Task: estimate the r²SCAN result for tetragonal Al5P4Sb (I-4m2).
Answer: computed E_g 1.0 eV